HSE predicts that SrCaAu2In2 [P-3m1] (remark: doubtful: it includes the strain energy of another functional's geometry) has a ΔHf of -0.65 eV/atom.
RPA@r²SCAN gives NbAg3 [No. 225] a ΔHf of 0.35 eV/atom.
MACE-MPA-0 (machine-learned potential) predicts that Sr4Cu4TeSSe4 [No. 2] has a ΔHf of -1.13 eV/atom.
GGA-PBEsol predicts that SrBeSi [No. 62] has a ΔHf of -0.25 eV/atom.
r²SCAN predicts that Ga5Al3N8 [R3m] has a ΔHf of -1.04 eV/atom.
r²SCAN gives Ni2PtSi [No. 51] (remark: doubtful: the cell's symmetry or starting geometry may have kept it from a lower structure) a ΔHf of -0.37 eV/atom.
RPA@r²SCAN gives HfH2Se2 [No. 12] a ΔHf of -0.86 eV/atom.
DFT-LDA predicts that ScTiZr6 [No. 187] (remark: doubtful: it includes the strain energy of another functional's geometry) has a ΔHf of 0.04 eV/atom.
AM05 gives LaTeO [No. 64] (remark: doubtful: it includes the strain energy of another functional's geometry) a ΔHf of -2.34 eV/atom.
r²SCAN gives Ca4SiGe3 [No. 8] a ΔHf of -0.72 eV/atom.
GGA-PBEsol predicts that Pb2Cd4Se3Te3 [No. 8] has a ΔHf of -0.33 eV/atom.
PET-OMAD-S (machine-learned potential) gives NbMoPtAl5 [No. 25] a ΔHf of -0.47 eV/atom.
WC gives HfTaF6 [No. 225] (remark: doubtful: a missing or small moment may come from starting with too little spin, or none) a ΔHf of -2.99 eV/atom.
GGA-PBEsol predicts that Cu3AgCd2Si2O4Te4 [No. 5] has a ΔHf of -0.66 eV/atom.
r²SCAN gives stibivanite-2M (Sb2VO5) (ferromagnetically ordered) a ΔHf of -1.92 eV/atom.
r²SCAN+rVV10 gives Mo4Co2NiRu [No. 25] (remark: doubtful: it includes the strain energy of another functional's geometry) a ΔHf of 0.14 eV/atom.
DFT-LDA predicts that Y5NiSe4 [No. 87] (remark: doubtful: it includes the strain energy of another functional's geometry) has a ΔHf of -1.62 eV/atom.
r²SCAN predicts that CsRbLi2Te2 [No. 99] has a ΔHf of -1.25 eV/atom.
LAK predicts that TaRh2Al [No. 123] (remark: doubtful: it includes the strain energy of another functional's geometry) has a ΔHf of -0.81 eV/atom.
HSE predicts that Ni3Pd2Al [C2/m] (remark: doubtful: it includes the strain energy of another functional's geometry) has a ΔHf of -0.21 eV/atom.
GGA-PBEsol predicts that Na5HCl4 [I4/mmm] has a ΔHf of -1.49 eV/atom.
rVV10 predicts that C5H8NO3PTe [No. 14] has a ΔHf of -0.52 eV/atom.
rSCAN gives Na5InF8 [R-3m] (started as R-3m) (remark: doubtful: it includes the strain energy of another functional's geometry) a ΔHf of -2.90 eV/atom.
GGA-PBEsol predicts that CrPb2 [No. 180] (remark: doubtful: it includes the strain energy of another functional's geometry) has a ΔHf of 0.58 eV/atom.
GGA-PBEsol gives Sn4GePb3 [No. 156] a ΔHf of 0.19 eV/atom.
PET-OMat-S (machine-learned potential) predicts that FeRhPd2 [No. 123] has a ΔHf of -0.03 eV/atom.
HSE predicts that Fr2AgBr6 [Fm-3m] (remark: doubtful: it includes the strain energy of another functional's geometry) has a ΔHf of -0.86 eV/atom.
r²SCAN gives BaMgZn5P2 [No. 123] (remark: doubtful: it includes the strain energy of another functional's geometry) a ΔHf of -0.35 eV/atom.
SevenNet-0 (machine-learned potential) gives Si2Ge3C [No. 8] (remark: doubtful: it relaxed to a cell whose proportions differ from the given one's by over 8%) a ΔHf of 0.18 eV/atom.
GGA-PBEsol gives Ce2CuAuO2S2 [No. 11] a ΔHf of -1.93 eV/atom.
DFT-LDA gives Ca2Ni3PdGe2P2 [No. 5] (remark: doubtful: it includes the strain energy of another functional's geometry) a ΔHf of -0.79 eV/atom.
AM05 gives Ti2Ir2Zn [P4/mbm] (remark: doubtful: it includes the strain energy of another functional's geometry) a ΔHf of -0.56 eV/atom.